First-principles data

amorphous SiO2 surface with an OH density of 4.1 nm⁻², etch step (*O)SiF3 + HCl(g) + H2O(g) → *OH + H2O(g) + SiClF3(g) (HCl breaking the last Si-O back bond, with H2O as the proton's relay; once the site has reacted with 2 HF), initial bond lengths at one Si site: Si–F 1.56, 1.57, 1.57 Å, Si–O 1.60 Å, cell area 1.45 nm²; HSE06-D3(BJ)//r2SCAN+rVV10 (remark: not checked against measurements; a proton is already shared or passed in the adsorbed state; one patch of a glass that a learned potential made; one site of one small amorphous model; the surface is metastable, as it has a lower form); coadsorption energy of the two molecules before reaction (negative = bound): -0.95 eV